Calculated properties

compound; symmetry; case; method; remark; result
Si2N2O; Cmc21; Co on Si's site, charge 0, spin 5/2, about C1 symmetry, nucleus: Si with 1 O at 1.60 Å and 3 N at 1.72 to 1.73 Å, 3.21 Å from the atom with the most spin; hybrid DFT (HSE06); -; "∫(ρ↑ − ρ↓) dV over the atom's Voronoi cell 0.013 electrons; integrated s spin density inside the atomic PAW sphere 0.002 electrons; PAW-sphere p spin population of the atom 0.006 electrons; integrated d spin density inside the atomic PAW sphere 0.007 electrons"
α-Ge; -; vacancy–Bi complex (V_Ge–Bi_Ge), at the measured lattice, charge -2, spin 1/2, about Cs symmetry, nucleus: Ge with 4 Ge at 2.45 to 2.48 Å, 4.26 Å from the atom with the most spin, mean of 2 alike; PBEsol on HSE06 geometries; "probably depends on the cell's size; sensitive to the k-mesh"; ∫(ρ↑ − ρ↓) dV over the atom's Voronoi cell 0.026 electrons
periclase (MgO); -; Au at the Mg position, charge 0, spin 1/2, about D4h symmetry, nucleus: Au with 6 O at 2.19 to 2.37 Å, part of the defect and with the most spin; r2SCAN on HSE06 geometries; -; ∫(ρ↑ − ρ↓) dV over the atom's Voronoi cell 0.518 electrons
m-HfO2; -; N–Mg complex (N_O–Mg_Hf), charge 0, spin 1/2, on the O site with 3 Hf at a mean 2.08 Å, about C1 symmetry, nucleus: Hf with 6 O at 2.04 to 2.27 Å and 1 N at 2.24 Å, 2.24 Å from the atom with the most spin; PBEsol on HSE06 geometries; -; ∫(ρ↑ − ρ↓) dV over the atom's Voronoi cell 0.001 electrons